DFT results

monoclinic AgGaTeS in Cc, (11-1) surface plane; r2SCAN+rVV10; surface energy 0.48 J/m2